DFT results

At the LAK on r²SCAN geometries level, an O atom (bonded to 2 In and 1 Ga; 3.53 Å from the defect) at an O vacancy holding one H (charge +1; as H on metal; the missing O was bonded to 3 In and 1 Zn; nearest metals In at 1.8 Å, In at 2.5 Å, In at 2.8 Å, In at 2.9 Å and Zn at 3.0 Å) in amorphous InGaZnO4 of low density (5.53 g/cm³) (remark: such values missed their lab check; a learned potential made the glass) shows a NQCC C_Q for ¹⁷O of 4.37 MHz.